Calculated properties

DFT-PBEsol run on RhPtAl2 in Fm-3m finished: net magnetic moment μ = 0.00 μB/atom
r2SCAN with the coupling to phonons run on Sc4Se3S in Cmmm, no. 65, spin-orbit: if heavy finished: r2SCAN electronic specific heat coefficient γ, including any spin-orbit correction = 14.45 mJ/(mol K²)
r2SCAN, for the best-conducting or the mean polarisation run on Hf3C2Cl2 in R-3m (remark: above a zero of ε1 at 1.97 eV that is too damped to count) finished: energy of the lowest-lying plasmon mode for the most conducting or the mean polarization = 11.66 eV
DFT-r2SCAN run on CaLa3ZnAl5Th4Si6O10 in R3m, (01-18) surface finished: specific surface energy = 0.95 J m⁻²
DFT-r2SCAN run on LiSrO in P4/nmm finished: bulk resistivity times mean free path, ρ0λ = 35.3 10⁻¹⁶ Ω m², ρλ figure of merit along the optimum axis = 23.9 10⁻¹⁶ Ω m², resistivity times electron mean free path along the axis where the product is largest = 638.3 10⁻¹⁶ Ω m², current spin polarization P (majority minus minority) = 0.00 %
r2SCAN+rVV10 run on Cs2Cd3Te4 (cesium cadmium telluride) in Pnma, no. 62, temperature: 300 finished: lattice thermal conductivity along the most conductive direction at 300 K (BTE, r2SCAN) = 0.42 W/(m K), lattice contribution to the thermal conductivity at 300 K (directional average, single isotope per element, r2SCAN + BTE) = 0.35 W/(m K), four-phonon (4ph) share of scattering among the phonons responsible for heat transport at 300 K from the Peierls–Boltzmann equation in r2SCAN = 16.6 %, κ-weighted median phonon MFP (r2SCAN, BTE, 300 K) = 13.3 nm, aa component of the lattice thermal conductivity tensor at 300 K (BTE with r2SCAN force constants) = 0.26 W/(m K), κL along b at 300 K (r2SCAN, phonon BTE) = 0.42 W/(m K)
DFT-r2SCAN run on Ca6CBi2 in P4/mmm, no. 123 finished: cell volume per atom = 28.8 Å3/atom
vdW-DF3-opt2 run on CsCaInS3 (cesium calcium indium sulfide) in Pnma, no. 62 finished: ρ = 3.74 g/cc, energy relative to competing phases = 54 meV/atom